the reaction BCl* + H* → HCl* + B* on Mo(321) / RPBE//rev-vdW-DF2 (remark: not checked against measurements) / reaction energy relative to isolated adsorbed species, without coadsorbate interactions 1.97 eV